DFT results

monoclinic HfO2 in P2_1/c, no. 14, Cu at the Hf position, net magnetization 1 μB (q = -2), 0 μB (q = -3) / HISS / configuration-coordinate difference ΔQ between the q = -2 and q = -3 equilibrium geometries 2.54 amu^½ Å / largest shift in atomic position between the relaxed -2 and -3 charge states 0.25 angstrom